First-principles data

[RPBE] MoBe22 (space group #227), compare: mixture: V_RPBE = 8.60 Å³ per atom, E_form (GGA-RPBE) = -0.049 eV/atom
[r2SCAN meta-GGA] RbPt2S3 (space group #166): volumetric mass density = 6.47 g cm⁻³, decomposition energy (negative if stable) = -66 meV/atom, atomisation energy per atom = 4.32 eV/atom
[r2SCAN meta-GGA] K3AlZrBr10 (space group P1): volume = 39.4 Å³ per atom
[HSE06 hybrid DFT] YMgCuP2 (space group P3m1): calculated bandgap energy = 0.79 eV